Calculated properties

formula  space group  functional  remark  result
NbSi6V2  C222  r2SCAN+rVV10  -  density of states within about 0.2 eV of the Fermi level 0.482 states/eV per atom
NiAg3  I4/mmm  DFT (r2SCAN)  doubtful  density of states within about 0.2 eV of the Fermi level 0.444 states/eV per atom
NbS3SeW  P3m1  rev-vdW-DF2  doubtful: the average over energy may be far from the value at the Fermi level itself, and can even change the other way  density of states within about 0.2 eV of the Fermi level 0.454 states/eV per atom
BiFeS3  R3m  RPBE  -  density of states within about 0.2 eV of the Fermi level 0.623 states/eV per atom; spin polarisation near the Fermi level -52.09 %; largest spin moment on one atom 2.288 μB